Calculated properties

DFT-LDA predicts that Nb8In in I4/mmm has a density of states within about 0.2 eV of the Fermi level of 1.097 states/eV per atom.
HSE06 hybrid DFT predicts that LaCuGe in P-6m2 (+1.5% biaxial strain in the (0001) plane, other dimensions held) has a lowest optical phonon at the zone centre (negative if imaginary) of 90.21 cm⁻¹.
DFT (PBEsol) predicts that Rb3SbBr6 in Fm-3m has a computed band gap of 2.77 eV.
rSCAN predicts that BaB2HfO6 in R-3 has a formation energy of -3.28 eV per atom.
DFT (PBEsol) predicts that LaFeSe3 in Pnma (spins alternating (001) planes) has a density of states within about 0.4 eV of the Fermi level of 0.849 states/eV per atom, a largest spin moment on one atom of 2.765 μB and an energy relative to the ferromagnetic start of 9.27 meV per Fe atom.
SevenNet-l3i5 (machine-learned potential) gives LiRuS3 in R-3 an elastic constant C44 of 14.17 GPa, a Poisson's ratio (Hill average) of 0.348, a longitudinal speed of sound in a polycrystal of 4.136 km/s, a transverse speed of sound in a polycrystal of 1.997 km/s and an elastic Debye temperature of 260.1 K.
PET-OMat-S (machine-learned potential) gives Co6PtGe4 in P3m1 (-1.5% biaxial strain in the (0001) plane) an energy relative to the unstrained cell of 4.610 meV/atom and a mean in-plane stress, positive in tension of -3.790 GPa.
AM05 gives Zr2MnHg in P4/mmm (at 7.5 GPa) a density of states within about 0.2 eV of the Fermi level of 0.820 states/eV per atom and a mean Fermi velocity of 3.282 10⁵ m/s.
HSE12 predicts that Ti4CoAg3 in P4/mmm has a magnetic moment of 0.58 μB per atom.
HSE06 hybrid DFT predicts that CaMgHg2Zn3S7 in Cm (at 2 GPa) has a longest distance from S to its first shell of neighbours of 2.673 Å and a change in volume of -3.073 %.
DFT-LDA gives BaSr2Ag3O6 in C2/m a formation energy of -1.93 eV per atom.
PET-OMat-S (machine-learned potential) predicts that TiNb2Sn in P42/mmc (remark: doubtful: the cell is unstable against strain in DFT) has a bulk modulus of 136 GPa.